First-principles data

LiAgP2S6 (C2) (-1% biaxial strain in the (010) plane) was studied in PBEsol (remark: doubtful), where its hole effective mass mh* harmonically averaged over directions equals 0.942 mₑ.
SnGeO4 (I41md) (+3% biaxial strain in the (001) plane) was studied in revPBE+D3 (remark: doubtful: the gap is so narrow that the bands may be inverted), where its hole effective mass mh* harmonically averaged over directions equals 1.546 mₑ.